Computed values

We ran DFT-PBEsol on Mg2Ge2As3P (space group C2, No. 5) and found that its energy of formation is -0.25 eV/atom.